## monoclinic ZrO2 [P21/c], Cl on O's site next to F on O's site, charge +1, spin 1/2, on the O site with 3 Zr at a mean 2.09 Å and the O site with 3 Zr at a mean 2.09 Å, about C1 symmetry, nucleus: Zr with 7 O at 2.05 to 2.26 Å, 3.23 Å from the atom with the most spin
DD-PBE0 on HSE06 geometries results
remark: not checked against measurements
e²qQ/h (⁹¹Zr): -31.6 MHz